Computed values

ScTaPd2Si2 (R3m) was studied in DFT-r2SCAN (remark: doubtful: it includes the strain energy of another functional's geometry), where its formation energy from the elements equals -0.63 eV per atom.
Within PET-OMAD-S (machine-learned potential), PbTaGe2 (Pmm2) is found to have a formation energy from the elements of 0.68 eV per atom.
Within SevenNet-l3i5 (machine-learned potential), MgZnSiO4 (I2_12_12_1) is found to have a formation energy from the elements of -2.40 eV per atom.
CdHgSeTe (P3m1) was studied in DFT-r2SCAN (remark: doubtful: it includes the strain energy of another functional's geometry), where its formation energy from the elements equals -0.42 eV per atom.
VWTaC3 (P3m1) was studied in DFT-PBEsol, where its formation energy from the elements equals -0.33 eV per atom.
Within DFT-PBE, ordered Si0.5Sn0.5 (Imm2) is found to have a formation energy from the elements of 0.16 eV per atom.
Within MACE-MPA-0 (machine-learned potential), InC (P63/mmc) is found to have a formation energy from the elements of 1.41 eV per atom.
Within PET-MAD-S 1.6 (machine-learned potential), Mg2TlAlI8 (Cmmm) is found to have a formation energy from the elements of -0.99 eV per atom.